First-principles data

crystal & symmetry & functional & energy separation ΔE to the next valence band [eV] \\
\hline
Ra2SrCl6 & Immm & r2SCAN+rVV10 & 0.00 \\